Ga₄Ge₂SeS (space group I4̄)
functional: SevenNet-0 (machine-learned potential)
heat of formation: -0.30 eV per atom

Ti-Ta-Nb compound Ti₂Ta₅Nb (space group I4/mmm), neutral antisite Ta on the Nb sublattice, 32-atom supercell
functional: HSE12s
electronic density of states near the Fermi level (within about 0.4 eV): 1.265 states/eV per atom

Ti3W3Al2 (space group R32), (10-10) surface, 8.2 Å film
functional: GGA-PBEsol
γ_surf: 2.44 J/m²

V-Au compound V₆Au (space group R3̄)
functional: PET-OMAD-S (machine-learned potential)
compression modulus: 180 GPa

Ca-Pd-In compound Ca₄PdIn (space group C2/c), (001) surface plane, film thickness 8.4 Å
functional: SOGGA
remark: doubtful: it includes the strain energy of another functional's geometry
γ_surf: 0.76 J/m²

Ba₃SSe₂ (space group P3̄m1), neutral antisite S on the Se sublattice, relative to the pure elements, supercell of 24 atoms
functional: GGA-PBEsol
formation energy: -0.14 eV

Na₂TlAs (sodium thallium arsenide) (space group P2₁/m)
functional: GGA-PBEsol
modulus of rigidity (Hill average): 11.89 GPa
Hill Young's modulus EH: 30.05 GPa
Poisson's ratio (Voigt–Reuss–Hill average): 0.264
longitudinal acoustic velocity (polycrystalline average): 2.646 km/s
transverse acoustic velocity vT in polycrystalline form: 1.498 km/s
ΘD (elastic): 168.5 K

GeSeTe (space group C2/m), 2D sheet, layer count 1
functional: HSE06+D3(BJ)
electronic density of states near the Fermi level (within about 0.2 eV): 0.346 states/eV per atom